Simulation summary

AlGa6P2As5 (R3m, No. 160), +1% uniaxial deformation along [0001] by DFT-LDA → hole eff. mass (directional harmonic avg.) 0.122 m_0
Sr2HfZrO6 (Amm2) by GGA-PBE (remark: doubtful) → hole eff. mass (directional harmonic avg.) 1.377 m_0
Ba2PbHfO6 (P4/mmm) by GGA-PBEsol (remark: doubtful) → hole eff. mass (directional harmonic avg.) 1.031 m_0
B2CSe (P3m1, No. 156) by LAK → hole eff. mass (directional harmonic avg.) 0.344 m_0